Calculated properties

Compound  Case  Method  Remark  ΔE<sub>vac</sub> relative to the adsorbate-free surface [eV]
2×1-reconstructed Si(100) slab with both atoms of every dimer singly F-terminated  reacted GaMe3 (split into C2H6Ga (on Si) and CH3 (on Si)), adsorption density 0.85 nm⁻²  r2SCAN on r2SCAN+rVV10 geometries  other products may be lower  -0.77
α-cristobalite SiO<sub>2</sub>(101) with 4.9 Q³ silanols/nm²  adsorbed product of the step O-H* + TaCl5 → O-TaCl4* + HCl, adsorption density 0.61 nm⁻²  r2SCAN on r2SCAN+rVV10 geometries  the product may have lower forms  0.33
α-Al<sub>2</sub>O<sub>3</sub> (0001) (hydroxylated, bridging OH: 15.3 nm⁻²)  intact adsorbed BMe3, adsorption density 0.73 nm⁻²  r2SCAN on r2SCAN+rVV10 geometries  -  0.61
pristine surface of amorphous InGaZnO<sub>4</sub>  intact adsorbed (3-dimethylaminopropyl)dimethylindium, adsorption density 0.86 nm⁻²  r2SCAN on r2SCAN+rVV10 geometries  one small patch, and a learned potential made the glass; partly dissociated, with a bond stretched by over 18%; at best metastable, as a reacted form is lower  -2.02
hydroxylated m-HfO<sub>2</sub>(-111) slab with 2.3 singly coordinated and 2.3 bridge-bonded OH groups per nm² of surface  adsorbed product of the step O-H* + Hf(OMe)4 → O-Hf(OMe)3* + MeOH, adsorption density 0.76 nm⁻²  r2SCAN on r2SCAN+rVV10 geometries  the product may have lower forms  -0.73
β-Si<sub>3</sub>N<sub>4</sub>(0001) (6.0 NH<sub>2</sub>/nm², 6.0 NH/nm²)  adsorbed product of the step N-H* + HfBr4 → N-HfBr3* + HBr, adsorption density 0.67 nm⁻²  r2SCAN on r2SCAN+rVV10 geometries  the product may have lower forms  1.87